Simulation summary

formula & symmetry & case & theory & remark & result \\
\hline
tetragonal SrTiO3 & I4/mcm & Zn substituting for Ti, 1 in 8 & DFT (r2SCAN) & - & net spin magnetic moment per cell 2 μ_B; largest atomic spin magnetic moment 0.188 μ_B \\
Mg$_3$V$_2$O$_8$ & Cmce & Ag$_{Mg}$ (site 2 of 2), 1 in 6 & DFT (r2SCAN) & - & net spin magnetic moment per cell 1 μ_B; largest atomic spin magnetic moment 0.470 μ_B \\
Na$_2$ThAs$_2$ & P$\bar{3}$m1 & v$_{Th}^{×}$, 45-atom cell & PBEsol+SOC & doubtful: the moment doesn't fit the electron count, so bands are partly filled on this k-mesh & net spin magnetic moment per cell 3.219 μ_B; largest atomic spin magnetic moment 0.162 μ_B; maximum magnitude of the site-projected orbital moment 0.004 μ_B \\
LuPO4 & I41/a & Ba substituting for Lu, 1 in 4 & MS1 & - & net spin magnetic moment per cell 1 μ_B; largest atomic spin magnetic moment 0.304 μ_B \\
Si2CN4 & Aea2 & Ir substituting for Si, 1 in 8 & DFT (r2SCAN) & - & net spin magnetic moment per cell 1 μ_B; largest atomic spin magnetic moment 0.398 μ_B \\
Cd3Hg5Te8 & Cm & Bi substituting for Te (site 6 of 8), 1 in 16 & DFT (PBEsol) & doubtful & net spin magnetic moment per cell 0.115 μ_B; largest atomic spin magnetic moment 0.020 μ_B \\
layered perovskite Sr$_2$VO$_4$ & - & La$_{Sr}$, 1 in 10 & HSEsol & - & net spin magnetic moment per cell 6 μ_B; largest atomic spin magnetic moment 1.405 μ_B \\
tetradymite-type Bi$_2$Te$_2$Se & - & Re$_{Bi}$, 1 in 14 & DFT (r2SCAN) & - & net spin magnetic moment per cell 2 μ_B; largest atomic spin magnetic moment 1.466 μ_B \\
HfSn3S2Se6 & P2/m & P substituting for S, 1 in 4 & rVV10 & doubtful & net spin magnetic moment per cell 0.455 μ_B; largest atomic spin magnetic moment 0.180 μ_B \\
Ca2OsInO6 & P21/c & neutral O vacancy (next to 1 Os), 40-atom cell & DFT (PBEsol) & not the ground state & net spin magnetic moment per cell 12 μ_B; largest atomic spin magnetic moment 1.498 μ_B \\
Ba$_3$SiO$_5$ & I4/mcm & Cs$_{Ba}$ (8-fold site), 1 in 12 & PBEsol+SOC & doubtful: the moment doesn't fit the electron count, so bands are partly filled on this k-mesh & net spin magnetic moment per cell 0.773 μ_B; largest atomic spin magnetic moment 0.264 μ_B; maximum magnitude of the site-projected orbital moment 0.007 μ_B \\
AgNCO & P21/m & Cl substituting for O, 1 in 8 & r²SCAN+D3(BJ) & - & net spin magnetic moment per cell 1 μ_B; largest atomic spin magnetic moment 0.188 μ_B \\
ScGa5Al2N8 & Cm & neutral N vacancy (site 1 of 8), 32-atom cell & DFT (r2SCAN) & - & net spin magnetic moment per cell 1 μ_B; largest atomic spin magnetic moment 0.111 μ_B \\
LiTaCoGa & F$\bar{4}$3m & Mo$_{Ta}$, 1 in 8 & DFT (PBEsol) & doubtful: the moment doesn't fit the electron count, so bands are partly filled on this k-mesh & net spin magnetic moment per cell 0.714 μ_B; largest atomic spin magnetic moment 0.202 μ_B \\
Tl$_2$HgSiTe$_4$ & I$\bar{4}$2m & v$_{Hg}^{×}$, 32-atom cell & DFT (r2SCAN) & doubtful: the moment doesn't fit the electron count, so bands are partly filled on this k-mesh & net spin magnetic moment per cell 1.177 μ_B; largest atomic spin magnetic moment 0.119 μ_B \\
KLaSiS$_4$ & P2$_1$ & K$_{La}^{×}$, 28-atom cell & DFT (PBEsol) & doubtful: the moment doesn't fit the electron count, so bands are partly filled on this k-mesh & net spin magnetic moment per cell 1.33 μ_B; largest atomic spin magnetic moment 0.084 μ_B \\
NiAs-type BaO & P6$_3$/mmc & Br$_{O}$, 6.25% Br & DFT-LDA & doubtful & net spin magnetic moment per cell 0.001 μ_B; largest atomic spin magnetic moment 0.000 μ_B \\
delafossite LaCuO$_2$ & - & Be$_{Cu}$, 25% Be & LAK & doubtful: the moment doesn't fit the electron count, so bands are partly filled on this k-mesh & net spin magnetic moment per cell 0.810 μ_B; largest atomic spin magnetic moment 0.032 μ_B \\
GaAl$_4$B$_3$P$_8$ & Cm & v$_{P}^{×}$ (site 5 of 6), 32-atom cell & DFT-LDA & doubtful & net spin magnetic moment per cell 0.173 μ_B; largest atomic spin magnetic moment 0.090 μ_B \\
Cs$_2$LiPO$_4$ & Cmc2$_1$ & H$_{i}^{×}$, 32-atom cell & DFT (r2SCAN) & - & net spin magnetic moment per cell 1 μ_B \\
CdZn$_3$S$_3$Se & Pmm2 & v$_{Zn}^{×}$ (site 3 of 3), 32-atom cell & r²SCAN-L & doubtful: the moment doesn't fit the electron count, so bands are partly filled on this k-mesh & net spin magnetic moment per cell 1.711 μ_B; largest atomic spin magnetic moment 0.187 μ_B \\
wolframite-type NiMoO$_4$ & - & Ca$_{Mo}$, 25% Ca & mBEEF & not the ground state & net spin magnetic moment per cell 4 μ_B; largest atomic spin magnetic moment 0.983 μ_B \\
In$_3$Ga$_3$As$_2$Sb$_4$ & P3m1 & v$_{Ga}^{×}$ (site 3 of 3), 36-atom cell & DFT (PBEsol) & doubtful & net spin magnetic moment per cell 0.329 μ_B; largest atomic spin magnetic moment 0.041 μ_B \\
Rb$_2$SrSn$_2$Se$_4$ & C2/m & I$_{Se}$ (7-fold site), 1 in 12 & N12 & - & net spin magnetic moment per cell 0.992 μ_B; largest atomic spin magnetic moment 0.231 μ_B \\
Ga$_4$NPAs$_2$ & P$\bar{4}$m2 & N$_{i}^{×}$, 32-atom cell & DFT (r2SCAN) & - & net spin magnetic moment per cell 1 μ_B; largest atomic spin magnetic moment 0.234 μ_B \\
beta-Ni$_2$P$_2$O$_7$ & - & v$_{O}^{×}$ (site 1 of 3), 33-atom cell & DFT (PBEsol) & not the ground state & net spin magnetic moment per cell 12 μ_B; largest atomic spin magnetic moment 1.629 μ_B \\
β-Lu$_2$Si$_2$O$_7$ & - & Ba$_{Lu}$, 1 in 6 & MS0 & - & net spin magnetic moment per cell 1 μ_B; largest atomic spin magnetic moment 0.189 μ_B \\
cubic NaO$_3$Cl & - & Mg$_{Na}$, 1 in 8 & TASK & - & net spin magnetic moment per cell 0.999 μ_B; largest atomic spin magnetic moment 0.117 μ_B \\
chalcopyrite MgGeP$_2$ & - & Hf$_{Mg}$, 1 in 8 & HLE16 & doubtful & net spin magnetic moment per cell 2 μ_B; largest atomic spin magnetic moment 1.090 μ_B \\
NpB6 & P4/mmm & neutral B vacancy (site 2 of 2), 28-atom cell & BEEF-vdW & doubtful & net spin magnetic moment per cell 0.457 μ_B; largest atomic spin magnetic moment 3.802 μ_B \\
CuZrBr$_6$ & C2 & v$_{Br}^{×}$ (next to 1 Cu), 32-atom cell & rVV10 & - & net spin magnetic moment per cell 3 μ_B; largest atomic spin magnetic moment 0.404 μ_B \\
K$_2$PbHfSe$_4$ & P2/m & Ta$_{Hf}$, 1 in 4 & DFT (PBEsol) & - & net spin magnetic moment per cell 1 μ_B; largest atomic spin magnetic moment 0.472 μ_B \\